First-principles data

La6Cu5Sb8 (P2221), (112) surface by r2SCAN → surface energy 0.92 J/m²
Pt$_{3}$Bi$_{4}$ (R-3m) by r²SCAN+D4 → formation energy -0.20 eV per atom
ZrRh$_{2}$ (Pnma), (001) surface plane, sites: 1 by RPA, on RPBE's structures → adsorption energy of OH in the RPA -0.94 eV
Bi12RuO20 (I23) by HSE06 → calculated least direct gap 2.08 eV
CuAlTe2 (I-42d) by r2SCAN → density 5.24 g/cm³, energy above competing phases -35 meV/atom, cohesive energy 3.43 eV/atom [measured: density 5.5 g/cm³ (chalcopyrite)]
Gd$_{3}$O(CO$_{3}$)$_{3}$(OH) (P31c) by HSE06 → calculated least direct gap 6.31 eV, density 5.57 g/cm³, energy above competing phases 62 meV/atom
NdNb3O9 (100) (Pna2_1, #33) by r2SCAN → surface energy 1.16 J/m²
Ir2AsP3 (P21), (100) surface by r²SCAN+rVV10 → surface energy 1.59 J/m²
ScIn(BO$_{3}$)$_{2}$ (R-3), (10-14) surface plane by r2SCAN → ionization potential 7.07 eV
TiTcO$_{4}$ (P-42$_{1}$m) by r2SCAN → volume 10.8 Å³ per atom
Ba$_{4}$Fe$_{3}$Cr(SO$_{4}$)$_{8}$ (P1) by r²SCAN+U → bulk modulus 46 GPa
Ba$_{2}$MgTeS$_{2}$ (Pnma) by r²SCAN+rVV10 → bulk modulus 42 GPa